Calculated properties

Compound  Space group  Case  Method  Energy relative to the unstrained cell [meV/atom]  Mean in-plane stress, positive in tension [GPa]
Ga2AlN3  Imm2  +2% biaxial strain in the (001) plane  PBEsol  6.796  4.856